Calculated properties

1. CoTeO4 [P2/m, monoclinic]: r2SCAN+U+rVV10 density of states effective mass of holes 6.9 m0, effective density of states for holes at room temperature 4.6e+20 per cm³, energy separation to the next valence band of the same spin 0.69 eV
2. Pd5La2P2 [P4/mmm, tetragonal]: r2SCAN meta-GGA volume 18.2 Å³ per atom
3. HfScSi4 [Amm2, orthorhombic]: r2SCAN meta-GGA ε″ (interband, 3 eV) 17, ε″ (interband, 5 eV) 13
4. ordered Ta2Ga0.5Al0.5 [P4/mcc, tetragonal]: r2SCAN meta-GGA ε″ (interband, 0.5 eV) 37, ε″ (interband, 0.75 eV) 30, ε″ (interband, 1 eV) 25, ε″ (interband, 1.25 eV) 24, ε″ (interband, 1.5 eV) 26, ε″ (interband, 2 eV) 23